DFT results

Compound	Symmetry	Theory	Bulk modulus [GPa]	experiment
CsCl-type CsBr	Pm-3m	GGA-PBEsol	16	bulk modulus = 16 GPa (cubic, 293 K, polycrystal average from single-crystal data)